compound  system  theory  remark  (0/-1) charge transition level above the Si VBM [eV]  thermodynamic transition level (0/-1), energy below the conduction band minimum of Si [eV]  (0/-1) charge transition level above the VBM of amorphous SiO2 [eV]  (0/-1) charge transition level below the CBM of amorphous SiO2 [eV]
O interstitial close to the SiO2/Si(001) interface, 1.5% biaxially compressed  0.1 Å deep in the Si from interface 1, bonds to 2 Si at charge 0 vs. 2 Si at charge -2  HSE06  one site in one model; one charge is only metastable; its rebonding leaves an atom further out short of a bond; this method missed its lab check  3.64  -2.69  7.18  0.29